Computed values

Calculations on the reaction [C6H5N]H* + HfCl4 → [C6H5N]HfCl3* + HCl at a full inhibitor layer of aniline (bound by aniline → C6H6N* + H*; 1.4 per nm²) on dehydrated a-SiO2 (1.4 free OH nm⁻², strained and exposed Si) (A = 1.45 nm² per cell) with r²SCAN+rVV10 (remark: not checked against measurements; from a constrained structure, not a true saddle; one patch of a glass that a learned potential made; the slab has a lower form) yield an apparent barrier (transition state vs. separated reactants) of 0.40 eV and a barrier height measured from the adsorbed state of 1.60 eV.